DFT results

When NbVSn (I4mm) is calculated with DFT-r2SCAN, the mean atomic volume is 17.6 Å3/atom.
When NaTl3Cr2O8 (P-3m1) is calculated with DFT-r2SCAN, the in-plane (ab) hole effective mass is 1.7 m_e and the m_h* along c is 1.0 m_e.
When Ta2Nb5 (C2/m) is calculated with DFT-r2SCAN (remark: metallic, and in good metals electrons carry most of the heat), the Pugh ratio (K/G) is 4.53, the compressional wave velocity is 4.67 km s⁻¹, the transverse speed of sound is 1.93 km s⁻¹, the mean sound velocity v_m is 2.18 km s⁻¹, the Θ_D is 248 K and the minimum lattice thermal conductivity κ_min is 0.69 W m⁻¹ K⁻¹.
We ran r2SCAN+U on Zn3MnO4 (I-42m) and found that its mean Mn spin magnetic moment including the spin polarization it induces is 5 μB.
We ran r2SCAN shifted to the HSE06 gap on LuPaO4 (P4/mmm) and found that its ordinary index n_o at 589 nm (E ⊥ c) is 2.22 and its RI at 589 nm (along c) is 2.17.
When NaLaPo2 (R-3m) is calculated with r2SCAN+rVV10, the energy above hull (E_hull) is 0.0 meV per atom, the crystal binding energy relative to isolated atoms is 3.94 eV/atom, the volumetric mass density is 6.63 g/cm3 and the energy of formation including the spin-orbit interaction is -1.285 eV/atom.
We ran r2SCAN+rVV10 on CaLaRh (P3m1) and found that its CIE 1976 lightness is 76, its CIELAB red-green coordinate a* is 2, its CIELAB yellow-blue coordinate b* is -1 and its C* is 2.
We ran GW (G0W0 from r2SCAN) on LiSr3Be3(BO3)3F4 (R3m) and found that its computed VBM–CBM gap is 8.42 eV.